Task: estimate the r2SCAN+rVV10 result for B2 ScIr.
Answer: D_calc 12.00 g/cm^3, formation energy with respect to competing phases -131 meV per atom, cohesive energy per atom 7.01 eV/atom and DOS at the Fermi level 0.18 per eV per atom

Q: What does DFT-PBEsol give for Ti₃Ge₂ (space group P4/mbm, No. 127)?
A: The D_calc is 6.14 g/cm^3, the formation energy with respect to competing phases is 44 meV per atom and the DOS at the Fermi level is 0.85 per eV per atom.

Task: estimate the r2SCAN+rVV10 result for chalcopyrite silver indium selenide (without spin polarization).
Answer: D_calc 5.73 g/cm^3 and cohesive energy per atom 3.30 eV/atom
Experimentally, AgInSe2 (I-42d) has a cohesive energy of 3.122 eV per atom (mass spectrometry). Experimentally, AgInSe2 (chalcopyrite, I-42d) has a density of 5.81 g/cm³ (X-ray).

Task: estimate the r2SCAN+rVV10 result for BaTeF₆ (space group Fdd2, No. 43).
Answer: D_calc 5.04 g/cm^3, formation energy with respect to competing phases 0 meV per atom and cohesive energy per atom 4.32 eV/atom

Task: estimate the DFT-r2SCAN result for Ti₃Se₄ (space group C2/m, No. 12).
Answer: D_calc 5.41 g/cm^3, formation energy with respect to competing phases 11 meV per atom, cohesive energy per atom 4.81 eV/atom and DOS at the Fermi level 0.41 per eV per atom

Q: What does DFT-r2SCAN give for NaLuS2 (space group R-3m)?
A: The D_calc is 5.04 g/cm^3, the formation energy with respect to competing phases is -175 meV per atom and the cohesive energy per atom is 4.93 eV/atom.

Q: What does DFT-r2SCAN give for Bi16Sc15ZrS48 (space group R3)?
A: The D_calc is 4.88 g/cm^3, the formation energy with respect to competing phases is 50 meV per atom, the cohesive energy per atom is 4.31 eV/atom and the DOS at the Fermi level is 0.00 per eV per atom.

Q: What does r2SCAN+rVV10 give for CuV₂S₄ (space group P3m1, No. 156)?
A: The D_calc is 4.35 g/cm^3, the formation energy with respect to competing phases is 92 meV per atom, the cohesive energy per atom is 4.69 eV/atom and the DOS at the Fermi level is 0.30 per eV per atom.
In experiments on CuV2S4 (spinel, Fd-3m), the density is 4.12 g/cm³ (X-ray density).

Q: What does DFT-r2SCAN give for Ta₆Fe₇ (space group R3̄m, No. 166)?
A: The D_calc is 13.21 g/cm^3, the formation energy with respect to competing phases is -4 meV per atom, the cohesive energy per atom is 6.28 eV/atom and the DOS at the Fermi level is 0.78 per eV per atom.

Q: What does DFT-r2SCAN give for Y3Rh3Ga8 (space group Immm)?
A: The D_calc is 7.54 g/cm^3, the formation energy with respect to competing phases is 43 meV per atom, the cohesive energy per atom is 4.45 eV/atom and the DOS at the Fermi level is 0.51 per eV per atom.

Task: estimate the DFT-r2SCAN result for Fe₅Al₃Ge₂ (space group Cmcm, No. 63).
Answer: D_calc 6.15 g/cm^3, formation energy with respect to competing phases 74 meV per atom, cohesive energy per atom 4.30 eV/atom and DOS at the Fermi level 0.42 per eV per atom

Task: estimate the DFT-r2SCAN result for Ba₂Mg₁₇ (space group R3̄m, No. 166).
Answer: D_calc 2.26 g/cm^3, formation energy with respect to competing phases -7 meV per atom, cohesive energy per atom 1.81 eV/atom and DOS at the Fermi level 0.51 per eV per atom

Task: estimate the r2SCAN+D4 result for Te2Se (space group P3m1).
Answer: D_calc 6.07 g/cm^3 and formation energy with respect to competing phases 57 meV per atom

Task: estimate the DFT-r2SCAN result for ZrMnPt₆ (space group Fm3̄m, No. 225).
Answer: D_calc 17.42 g/cm^3 and cohesive energy per atom 6.16 eV/atom

Q: What does DFT-r2SCAN give for Y₃Pt₄Si₄ (space group Immm, No. 71)?
A: The D_calc is 9.91 g/cm^3, the formation energy with respect to competing phases is 62 meV per atom, the cohesive energy per atom is 6.05 eV/atom and the DOS at the Fermi level is 0.31 per eV per atom.

Q: What does r2SCAN+U give for lanthanum cobaltite (space group C2/c, No. 15)?
A: The D_calc is 6.88 g/cm^3.
Experiment gives LaCoO3 (R-3c) a density of 7280 kg/m³ (298 K, from lattice constants).